Compound, Symmetry, Theory, Remark, Magnetic moment per atom [μ_B/atom]
ordered AgGa0.5Al0.5Te2, I-4, r²SCAN, -, 0.00
HfCuCd2, I4/mmm, r²SCAN, -, 0.00
TlY3O6, R-3, r²SCAN, -, 0.00
CsCl-type YRh, -, r²SCAN, -, 0.00
Ag3O, P-31m, GGA-PBEsol, -, 0.00
KHf4S8, R-3m, r²SCAN, -, 0.00
Sb2Se, P-3m1, r2SCAN+rVV10, -, 0.00
HoBiO3, R3c, r²SCAN, 4f moments left out, 0.00
SrPdIn2, Cmcm, optB86b-vdW, -, 0.00
Au4InSb3, P-6m2, r2SCAN+rVV10, -, 0.00
Sr2YTaO6, Fm-3m, r²SCAN, -, 0.00
TlGaO2, Ima2, r2SCANh, -, 0.00
TlAlSiO4, Pnma, r²SCAN, -, 0.00
HfTi2N4, Cmcm, r2SCAN+rVV10, -, 0.00
Ti3C2, R-3m, r²SCAN, -, 0.00
In3Sb2Te, Immm, r2SCAN+rVV10, -, 0.00